Computed values

amorphous In-Ga-Zn oxide (In:Ga:Zn = 1:2:1), O atom (bonded to 2 Ga and 1 Zn; 2.76 Å from the defect) at an O vacancy holding one H (charge -1; as H on metal; the missing O was bonded to 3 Ga; nearest metals Ga at 1.4 Å, Zn at 2.0 Å, Ga at 2.3 Å, Zn at 3.0 Å and Ga at 3.2 Å) | LAK on r2SCAN geometries (remark: such values missed their lab check; a learned potential made the glass; metals trap two of the electrons, and in HSE06 such forms are almost never as stable as charge +1) | electric quadrupole coupling constant C_Q of the O-17 nucleus 4.87 MHz
Cu (space group Fm-3m), Al solute atom at the (111) surface, unreconstructed vicinal (332) surface, close-packed B-type steps (triangular microfacet), terrace width 11.7 Å, Al adatom in an fcc hollow site on the terrace, one per 7.6 Å of step length | GGA-PBEsol | Δz above the unrelaxed top layer of the terrace 1.80 Å | minimum Al-Cu distance 2.39 Å